r2SCAN predicts that the (110) surface of MgLa2O4 [Cmce] (5.0 Å film) has an electron affinity of 1.10 eV.
rev-vdW-DF2 predicts that NdOI [P4/nmm] has a net spin moment of 1.00 μB per atom.
PBEsol predicts that a thin (110)-oriented layer of ZrO2 (roughly 7 Å in thickness, outermost Zr sites occupied by W) has a calculated direct band gap of 0.378 eV.
HSE06 predicts that a neutral indium vacancy (V_In) (next to 6 Pd) in monoclinic PdIn [No. 12] (30 atoms per supercell) has an electronic DOS in a window of about ±0.4 eV centered on the Fermi energy of 0.326 states/eV per atom.
LDA predicts that the (001) tetragonal SnS surface [No. 129] (5.7 Å slab) has an electron affinity of 3.40 eV. As measured, SnS (Pnma) has an electron affinity of 3.65 eV (single crystal, 300 K, XPS and IPES).
PBEsol gives MnNi2 [I41/amd] a S-wave velocity of the polycrystalline material of 3.308 km/s and a Debye characteristic temperature from elastic data of 493.7 K.
PBEsol predicts that the (0001) hexagonal Pt3In surface [No. 194] (11.5 Å slab) has a work function φ of 5.17 eV.
r²SCAN+rVV10 gives rhombohedral NiPtO3 [No. 148] (remark: not the ground state) a net spin moment of 0.40 μB per atom.
r²SCAN+D3(BJ) predicts that hexagonal ordered InSe0.75S0.25 [No. 186] has a lattice parameter along the a axis of 3.985 Å and a unit cell dimension c of 33.51 Å.
r2SCAN gives a substitutional zirconium impurity at the tantalum site (Zr_Ta) (site 1 of 2) in triclinic Bi4Ta2O11 [No. 2] (substituted fraction x = 1/4) a calculated largest energy gap near the Fermi level of 2.613 eV and a calculated energy separation between the highest filled and lowest empty states of 0.231 eV.
PBEsol+DMFT gives full-Heusler FeCo2In a maximum long-time d-shell magnetic moment in the paramagnetic phase of 2.677 μ_B and a largest instantaneous d-shell magnetic moment of 2.853 μ_B.
MACE-MPA-0 (machine-learned potential) predicts that the (100) surface of SrAg2GaS4 [I-42m] (10.1 Å film) has a surface energy σ of 0.29 J/m².
PBEsol predicts that the (100) tetragonal Rh3In surface [No. 139] (7.9 Å slab) has a surface energy σ of 2.09 J/m².
r²SCAN+D3(BJ) predicts that a substitutional carbon impurity at the gallium site (C_Ga) (site 2 of 2) in monoclinic CaGa4O7 [No. 15] (substituted fraction x = 1/8) has a calculated largest energy gap near the Fermi level of 2.047 eV and a calculated energy separation between the highest filled and lowest empty states of 0.713 eV.
LDA gives the (100) surface of Sr2Ca2SbBiO [I4mm] (9.5 Å film) (remark: doubtful: it includes the strain energy of another functional's geometry) a surface energy σ of 1.04 J/m².
HSE06 predicts that orthorhombic In2GaBP4 [No. 25] has a calculated Eg of 1.24 eV.